Simulation summary

compound, case, functional, remark, "log10 of the site-normalised net rate (s⁻¹) at 150 °C, parallel reactions not considered", "log10 of the site-normalised net rate (s⁻¹) at 250 °C, parallel reactions not considered", "log10 of the site-normalised net rate (s⁻¹) at 350 °C, parallel reactions not considered"
OH-terminated amorphous SiO₂ (4.1 OH nm⁻²), "reaction O-H* + Hf(NEtMe)4 → O-Hf(NEtMe)3* + HNEtMe (Hf(NEtMe)4 = tetrakis(ethylmethylamido)hafnium) at a full inhibitor layer of trimethoxy(propyl)silane (bound by Si(nPr)(OMe)3 + H* → SiC5H13O2* + CH4O; 2.8 per nm²), less one molecule per cell,, 1.45 nm² cell, gas at 10 Pa", transition-state theory on ωB97M-V//r²SCAN+rVV10, "not checked against measurements; crowded by its periodic images; from a constrained structure, not a true saddle; one patch of a glass that a learned potential made; the slab has a lower form; with estimated vibrations", 3.8, 1.8, 0.3